Calculated properties

When ordered Ga₂.₅Al₀.₅NP₂ (P3m1, No. 156) (-0.8% (112̄0) biaxial strain) is calculated with r2SCAN, the calculated bandgap is 0.0 eV.
When SrZn₂GeSi (I4mm, No. 107) is calculated with PBEsol, the (ρλ)_c is 36.63 10⁻¹⁶ Ω m².
We ran HSE06 on K₂BaSnI₆ (R3, No. 146) (uniaxially strained by +0.8% along [112̄0]) and found that its calculated bandgap is 3.6 eV.
When GaAl₂B₂As₅ (R3m, No. 160) is calculated with r2SCAN, the ΔH_f is -0.2 eV atom⁻¹.
We ran MACE-MPA-0 (machine-learned potential) on Cd₃Mn₃Se₄Te₂ (P3m1, No. 156) (remark: not the ground state) and found that its VRH shear modulus G is 13.39 GPa, its Hill-averaged Young's modulus is 36.14 GPa, its elastic tensor component C11 is 61.01 GPa, its elastic tensor component C12 is 31.10 GPa, its elastic tensor component C13 is 27.66 GPa and its elastic tensor component C33 is 65.60 GPa.
When ordered Cs₀.₅K₀.₅CdP (P3̄m1, No. 164) is calculated with r2SCAN0, the calculated bandgap is 1.9 eV.
We ran PET-OMAD-S+D3(BJ) (machine-learned potential) on Cs2MgC2O6 (R-3m) (remark: doubtful: it relaxed to a cell whose proportions differ from the given one's by over 8%) and found that its cell volume per atom is 14 A^3/atom.
We ran HISS+SOC on WRuAl (P3₁12, No. 151) and found that its DOS near E_F (about ±0.2 eV) is 0.396 states/eV per atom.